ZrTi3Se6 (R-3) / r2SCAN / density of states at the Fermi level: 0.43 per eV per atom
TiVGe (I4/mmm) / r2SCAN / density of states at the Fermi level: 0.44 per eV per atom